Compound  Space group  Case  Method  Remark  Result
rhombohedral CdZn3SeTe3  R3m  Bi_Te defect (site 3 of 3), 1 out of 12  DFT-LDA  doubtful: the moment doesn't fit the electron count, so bands are partly filled on this k-mesh  net spin moment of the cell 0.545 μB; largest spin moment on one atom 0.232 μB
LiTbSe2  R-3m  -  HISS  -  calculated band gap 2.42 eV
Ta2Te3  -  Se substituting for Te (site 1 of 3) in a sheet, 1 in 18  r²SCAN  -  lattice constant a 3.565 Å; lattice constant b 10.30 Å; height between the outermost atoms 4.166 Å; mean distance from the doped site to its 4 nearest neighbours 2.700 Å; change in area per atom -0.550 %
D03 Fe3Ga  -  Bi_Ga defect, 1 out of 8  PBEsol+DMFT  -  largest lasting moment of a d shell in the paramagnet 2.397 μB; largest instantaneous moment of a d shell 2.653 μB